First-principles data

Task: estimate the r2SCAN+D3(BJ) result for Nb2S [No. 129] (+3% [110] uniaxial strain).
Answer: volume 17.1 Å³ per atom